Calculated properties

## B1 zirconium mononitride, (001)-oriented surface, 9.2 Å film
DFT (PBE) results
N(E) within ~0.2 eV of E_F: 0.469 states/eV per atom

## Pt2GeSi (space group Pmma), (100) surface, 9.9 Å film
DFT (PBE) results
N(E) within ~0.2 eV of E_F: 0.184 states/eV per atom

## Hf3SSe2Te3 (space group Cm, no. 8), two-dimensional crystal, 1 layer
rev-vdW-DF2 results
N(E) within ~0.2 eV of E_F: 0.220 states/eV per atom

## nickel (space group Fm-3m, no. 225), (111)-oriented surface, 6.1 Å film
LDA (VWN) results
N(E) within ~0.2 eV of E_F: 2.039 states/eV per atom
spin polarization P close to the Fermi level: -83.23 %
maximum site-projected spin moment: 0.712 Bohr magnetons

## TiAl (space group Pmmm), (110) surface, 7.1 Å film
DFT (PBEsol) results
N(E) within ~0.2 eV of E_F: 1.108 states/eV per atom

## rocksalt yttrium monoselenide, (001)-oriented surface, 17.1 Å film
optB86b-vdW results
N(E) within ~0.2 eV of E_F: 0.466 states/eV per atom

## gold iron telluride (AuFeTe2) (space group P-3m1, no. 164), (10-10)-oriented surface, 10.7 Å film
DFT (PBEsol) results
remark: doubtful
N(E) within ~0.2 eV of E_F: 1.010 states/eV per atom

## NaCl-type hafnium monocarbide
DFT (PBEsol) results
N(E) within ~0.2 eV of E_F: 0.143 states/eV per atom